{"formula": "gallium arsenide (GaAs)", "case": "Mn replacing Ga, M_tot = 4 μ_B at q = 0, M_tot = 5 μ_B at q = -1", "xc": "DD-r²SCAN", "remark": "depends on the cell's size; such values missed their lab check", "Franck–Condon relaxation energy in charge state 0 after a vertical transition from charge state -1 [eV]": 0.04, "Huang–Rhys S of the final charge state 0 after a vertical transition at the geometry of charge state -1": 2.3, "effective phonon frequency ħΩ for charge state 0 in the 0/-1 configuration coordinate diagram [meV]": 14, "Franck–Condon relaxation energy in charge state -1 after a vertical transition from charge state 0 [eV]": 0.05, "Huang–Rhys S of the final charge state -1 after a vertical transition at the geometry of charge state 0": 2.5, "effective phonon frequency ħΩ for charge state -1 in the 0/-1 configuration coordinate diagram [meV]": 16}
{"formula": "monoclinic gallium oxide", "case": "oxygen divacancy (V_O–V_O), 3-fold Ga-coordinated O site (mean distance 1.87 Å) and 3-fold Ga-coordinated O site (mean distance 1.87 Å), total magnetic moment 1 μB for q = +1 and 0 μB for q = 0, metastable configuration for q = +1", "xc": "DFT-HSE06", "remark": "one charge is never the lowest (negative U); such values missed their lab check", "Franck–Condon relaxation energy in charge state +1 after a vertical transition from charge state 0 [eV]": 1.16, "Huang–Rhys S of the final charge state +1 after a vertical transition at the geometry of charge state 0": 38, "effective phonon frequency ħΩ for charge state +1 in the +1/0 configuration coordinate diagram [meV]": 25, "Franck–Condon relaxation energy in charge state 0 after a vertical transition from charge state +1 [eV]": 1.40, "Huang–Rhys S of the final charge state 0 after a vertical transition at the geometry of charge state +1": 39, "effective phonon frequency ħΩ for charge state 0 in the +1/0 configuration coordinate diagram [meV]": 32}
{"formula": "monoclinic HfO2", "sg": "P21/c", "case": "Au on Hf's site, net spin 1 μB at charge +2 and 0 μB at charge +1", "xc": "DD-r²SCAN", "remark": "from an extrapolated curve; such values missed their lab check", "Franck–Condon relaxation energy in charge state +2 after a vertical transition from charge state +1 [eV]": 1.13, "Huang–Rhys S of the final charge state +2 after a vertical transition at the geometry of charge state +1": 35}
{"formula": "cubic diamond (carbon)", "case": "C vacancy, M_tot = 3 μ_B at q = -1, M_tot = 2 μ_B at q = -2", "xc": "DD-r²SCAN", "remark": "such values missed their lab check", "Franck–Condon relaxation energy in charge state -1 after a vertical transition from charge state -2 [eV]": 0.10, "Huang–Rhys S of the final charge state -1 after a vertical transition at the geometry of charge state -2": 1.3, "effective phonon frequency ħΩ for charge state -1 in the -1/-2 configuration coordinate diagram [meV]": 81, "Franck–Condon relaxation energy in charge state -2 after a vertical transition from charge state -1 [eV]": 0.10, "Huang–Rhys S of the final charge state -2 after a vertical transition at the geometry of charge state -1": 1.2, "effective phonon frequency ħΩ for charge state -2 in the -1/-2 configuration coordinate diagram [meV]": 82}
{"formula": "β-silicon nitride", "sg": "P6_3/m, No. 176", "case": "Se replacing N, at the N site with 3 Si neighbors (average distance 1.73 Å), spin moment 1 μB in the 0 charge state and 0 μB in the -1 charge state", "xc": "HISS", "remark": "one charge is never the lowest (negative U); such values missed their lab check", "Franck–Condon relaxation energy in charge state 0 after a vertical transition from charge state -1 [eV]": 1.36, "Huang–Rhys S of the final charge state 0 after a vertical transition at the geometry of charge state -1": 29, "effective phonon frequency ħΩ for charge state 0 in the 0/-1 configuration coordinate diagram [meV]": 42, "Franck–Condon relaxation energy in charge state -1 after a vertical transition from charge state 0 [eV]": 1.47, "Huang–Rhys S of the final charge state -1 after a vertical transition at the geometry of charge state 0": 28, "effective phonon frequency ħΩ for charge state -1 in the 0/-1 configuration coordinate diagram [meV]": 47}
{"formula": "zinc-blende SiGe", "sg": "F-43m, No. 216", "case": "Hg replacing Si, atomically ordered alloy, net magnetization 2 μB/cell (q = 0), 1 μB/cell (q = -1)", "xc": "DD-r²SCAN", "remark": "the spin is unsure; such values missed their lab check", "Franck–Condon relaxation energy in charge state 0 after a vertical transition from charge state -1 [eV]": 0.07, "Huang–Rhys S of the final charge state 0 after a vertical transition at the geometry of charge state -1": 6.0, "effective phonon frequency ħΩ for charge state 0 in the 0/-1 configuration coordinate diagram [meV]": 12, "Franck–Condon relaxation energy in charge state -1 after a vertical transition from charge state 0 [eV]": 0.10, "Huang–Rhys S of the final charge state -1 after a vertical transition at the geometry of charge state 0": 6.7, "effective phonon frequency ħΩ for charge state -1 in the 0/-1 configuration coordinate diagram [meV]": 15}
{"formula": "diamond cubic Si", "sg": "Fd-3m", "case": "Se on Si's site next to interstitial O, net spin 1 μB at charge +1 and 0 μB at charge 0", "xc": "DD-r²SCAN", "remark": "such values missed their lab check", "Franck–Condon relaxation energy in charge state +1 after a vertical transition from charge state 0 [eV]": 0.02, "Huang–Rhys S of the final charge state +1 after a vertical transition at the geometry of charge state 0": 0.75, "effective phonon frequency ħΩ for charge state +1 in the +1/0 configuration coordinate diagram [meV]": 29, "Franck–Condon relaxation energy in charge state 0 after a vertical transition from charge state +1 [eV]": 0.02, "Huang–Rhys S of the final charge state 0 after a vertical transition at the geometry of charge state +1": 0.73, "effective phonon frequency ħΩ for charge state 0 in the +1/0 configuration coordinate diagram [meV]": 28}
{"formula": "4H-SiC", "sg": "P63mc", "case": "Cd on Si's site, on the hexagonal site of Si, net spin 3 μB at charge +1 and 2 μB at charge 0", "xc": "HISS", "remark": "such values missed their lab check", "Franck–Condon relaxation energy in charge state +1 after a vertical transition from charge state 0 [eV]": 0.31, "Huang–Rhys S of the final charge state +1 after a vertical transition at the geometry of charge state 0": 5.3, "effective phonon frequency ħΩ for charge state +1 in the +1/0 configuration coordinate diagram [meV]": 47, "Franck–Condon relaxation energy in charge state 0 after a vertical transition from charge state +1 [eV]": 0.34, "Huang–Rhys S of the final charge state 0 after a vertical transition at the geometry of charge state +1": 5.5, "effective phonon frequency ħΩ for charge state 0 in the +1/0 configuration coordinate diagram [meV]": 52}
{"formula": "germanium (Ge)", "case": "Rh on a lattice site, M_tot = 0 μ_B at q = +1, M_tot = 1 μ_B at q = 0", "xc": "DD-r²SCAN", "remark": "such values missed their lab check", "Franck–Condon relaxation energy in charge state +1 after a vertical transition from charge state 0 [eV]": 0.11, "Huang–Rhys S of the final charge state +1 after a vertical transition at the geometry of charge state 0": 10, "effective phonon frequency ħΩ for charge state +1 in the +1/0 configuration coordinate diagram [meV]": 11, "Franck–Condon relaxation energy in charge state 0 after a vertical transition from charge state +1 [eV]": 0.02, "Huang–Rhys S of the final charge state 0 after a vertical transition at the geometry of charge state +1": 2.1, "effective phonon frequency ħΩ for charge state 0 in the +1/0 configuration coordinate diagram [meV]": 11}
{"formula": "gallium nitride (GaN)", "case": "O interstitial defect, spin state with total moment 1 μB for defect charge -1 and 0 μB for defect charge -2, metastable form of the defect at charge -2", "xc": "DD-r²SCAN", "remark": "one charge is never the lowest (negative U); such values missed their lab check", "Franck–Condon relaxation energy in charge state -1 after a vertical transition from charge state -2 [eV]": 1.21, "Huang–Rhys S of the final charge state -1 after a vertical transition at the geometry of charge state -2": 32, "effective phonon frequency ħΩ for charge state -1 in the -1/-2 configuration coordinate diagram [meV]": 35, "Franck–Condon relaxation energy in charge state -2 after a vertical transition from charge state -1 [eV]": 1.45, "Huang–Rhys S of the final charge state -2 after a vertical transition at the geometry of charge state -1": 37, "effective phonon frequency ħΩ for charge state -2 in the -1/-2 configuration coordinate diagram [meV]": 37}
{"formula": "zircon-type hafnium silicate", "case": "P replacing Si, M_tot = 0 μ_B at q = +1, M_tot = 1 μ_B at q = 0", "xc": "DD-r²SCAN", "remark": "one charge is never the lowest (negative U); from an extrapolated curve; such values missed their lab check", "Franck–Condon relaxation energy in charge state 0 after a vertical transition from charge state +1 [eV]": 3.27, "Huang–Rhys S of the final charge state 0 after a vertical transition at the geometry of charge state +1": 65}
{"formula": "hexagonal lanthanum oxide", "case": "vacancy on the O sublattice, O site with 4 La ligands, mean bond length 2.39 Å, net spin moment 1 μB when the charge is -1 and 2 μB when it is -2, metastable geometry at charge -1", "xc": "DFT-r2SCAN", "remark": "one charge is never the lowest (negative U); the spin is unsure; from an extrapolated curve; such values missed their lab check", "Franck–Condon relaxation energy in charge state -2 after a vertical transition from charge state -1 [eV]": 0.63, "Huang–Rhys S of the final charge state -2 after a vertical transition at the geometry of charge state -1": 20}
{"formula": "sapphire (alumina)", "case": "Cr replacing Al, M_tot = 3 μ_B at q = 0, M_tot = 4 μ_B at q = -1", "xc": "DFT-HSE06", "remark": "such values missed their lab check", "Franck–Condon relaxation energy in charge state 0 after a vertical transition from charge state -1 [eV]": 1.63, "Huang–Rhys S of the final charge state 0 after a vertical transition at the geometry of charge state -1": 23, "effective phonon frequency ħΩ for charge state 0 in the 0/-1 configuration coordinate diagram [meV]": 64, "Franck–Condon relaxation energy in charge state -1 after a vertical transition from charge state 0 [eV]": 1.66, "Huang–Rhys S of the final charge state -1 after a vertical transition at the geometry of charge state 0": 25, "effective phonon frequency ħΩ for charge state -1 in the 0/-1 configuration coordinate diagram [meV]": 59}
{"formula": "zinc-blende InP", "sg": "F-43m", "case": "Li on In's site, net spin 0 μB at charge 0 and 1 μB at charge -1", "xc": "DFT-HSE06", "remark": "from an extrapolated curve; such values missed their lab check", "Franck–Condon relaxation energy in charge state 0 after a vertical transition from charge state -1 [eV]": 0.88, "Franck–Condon relaxation energy in charge state -1 after a vertical transition from charge state 0 [eV]": 2.06}
{"formula": "IGZO (InGaZnO4)", "sg": "P2/m, No. 10", "case": "Mn replacing Ga, no cation disorder, net spin moment per supercell 2 μB in charge state +2 and 3 μB in charge state +1", "xc": "HISS", "remark": "from an extrapolated curve; such values missed their lab check", "Franck–Condon relaxation energy in charge state +2 after a vertical transition from charge state +1 [eV]": 1.18, "Huang–Rhys S of the final charge state +2 after a vertical transition at the geometry of charge state +1": 27}
{"formula": "aluminum nitride (AlN)", "case": "Sn replacing Al, M_tot = 0 μ_B at q = +1, M_tot = 1 μ_B at q = 0", "xc": "DD-r²SCAN", "remark": "one charge is never the lowest (negative U); such values missed their lab check", "Franck–Condon relaxation energy in charge state +1 after a vertical transition from charge state 0 [eV]": 1.28, "Huang–Rhys S of the final charge state +1 after a vertical transition at the geometry of charge state 0": 30, "effective phonon frequency ħΩ for charge state +1 in the +1/0 configuration coordinate diagram [meV]": 39, "Franck–Condon relaxation energy in charge state 0 after a vertical transition from charge state +1 [eV]": 0.99, "Huang–Rhys S of the final charge state 0 after a vertical transition at the geometry of charge state +1": 23, "effective phonon frequency ħΩ for charge state 0 in the +1/0 configuration coordinate diagram [meV]": 38}